crystal & space group & system & method & remark & result \\
\hline
WS2 (tungsten disulfide) & P-6m2, No. 187 & F substituting for S, 2h (1/3, 2/3, z) site with z = 0.08 & DD-RSH-CAM & - & (+1/0) thermodynamic transition level above the valence band edge 0.76 eV; (+1/0) thermodynamic transition level below the conduction band edge 0.98 eV; (0/−1) thermodynamic transition level above the valence band edge 1.64 eV; (0/−1) thermodynamic transition level below the conduction band edge 0.10 eV \\
S2I2O11 (iodyl disulfate) & P21/c, No. 14 & N substituting for O, site multiplicity 4, Wyckoff letter e, coordinates 0.25 0.22 0.81 & r²SCAN+rVV10 with HSE06 band edges & - & zero-phonon transition energy for electron capture by the q = 0 defect 2.30 eV; reorganization energy for electron capture by the q = 0 defect 1.47 eV; mean phonon energy ħω for electron capture at q = 0 80 meV; Huang–Rhys factor (lower bound) for electron capture in the 0 charge state 18.5; classical barrier for nonradiative electron capture in the 0 charge state 0.12 eV \\
CdZnSe2 & Cm, No. 8 & vacancy on the Cd sublattice, 2a position with (x, y, z) = (0, 0, 0) & r²SCAN+rVV10 with HSE06 band edges & - & unpaired electron count at charge +2 0.00; unpaired electron count at charge -1 1; unpaired electron count at charge -2 0.00 \\
SrS3 (strontium trisulfide) & Aea2, No. 41 & (100) slab, S termination above SrS, from the bulk band edges & DFT-HSE06 & - & E_vac − E_CBM 2.88 eV \\
CaGeSiO5 & C2/c, No. 15 & self-trapped hole (STH) & DFT-r2SCAN & - & E_ST 0.95 eV; energy level above the valence band maximum 2.26 eV; lattice distortion energy 1.31 eV; hopping barrier 0.38 eV \\
InV2O5 & Cmcm, No. 63 & (023) slab, O termination above O, O, O, In and V2O & DFT-r2SCAN & - & sphere-integrated magnetisation of the outermost vanadium atoms 1.33 μ_B \\
Zn2SnSiAs4 & I-4, No. 82 & Al substituting for Zn, 2a site, fractional coordinates 0, 0, 0, growth limit where the defect forms most readily & r²SCAN with HSE06 band edges & - & E_form at the VBM (q = +1) -0.41 eV; E_form at the VBM (q = 0) 0.94 eV; E_form at the VBM (q = -1) 2.96 eV \\
ilmenite-type calcium stannate & - & Pm substituting for Ca & DFT-HSE06 & further charges may be stable; 4f levels left out & (+1/0) thermodynamic transition level above the valence band edge 4.74 eV; (+1/0) thermodynamic transition level below the conduction band edge 0.05 eV \\
Co21GeWB6 & Fm-3m, No. 225 & configurationally random alloy & DFT-r2SCAN & - & mean abs. μ_spin in Co spheres 1.30 μ_B; mean abs. μ_spin in W spheres 0.12 μ_B; mean abs. μ_spin in B spheres 0.08 μ_B \\
AgCuInGaTe4 & I-4 & (001) surface, ending in half a plane of Te over CuIn and, on the other side, ending in half a plane of Te over AgGa & r²SCAN+rVV10 & - & mean surface excess energy per unit area 0.63 J m⁻²; mean direction-averaged surface stress (tensile positive) 0.7 N/m \\
MgHgSn2P4 & I-4, No. 82 & H interstitial, under the most favorable growth conditions for the defect & r²SCAN+rVV10 with HSE06 band edges & - & E_form at the VBM (q = +1) 0.49 eV; E_form at the VBM (q = -1) 2.94 eV \\
Mg3CdTe4 & P-43m & Li on Mg's site & r²SCAN+rVV10 with HSE06 band edges & - & full width at half maximum of the emission band at room temperature for electron capture at charge 0 0.41 eV \\